{"formula": "WPO4F", "sg": "C2/c", "case": "neutral F vacancy, 28-atom cell", "xc": "DFT (r2SCAN)", "density of states within about 0.4 eV of the Fermi level [states/eV per atom]": 0.476}